Calculated properties

According to r2SCAN, the recoil ejection of F from the surface of bare p(2×2) buckled-dimer (100) surface of silicon modified by adding 6.8 HF per square nanometer (PKA: outermost F with 1 F–Si bond to the surface, direction: outward normal, cell: 1.18 nm², temperature: 0 K) (remark: this method missed its lab check on differences between elements' cohesive energies) has an unrelaxed removal energy of neutral F (all atoms fixed) of 6.73 eV.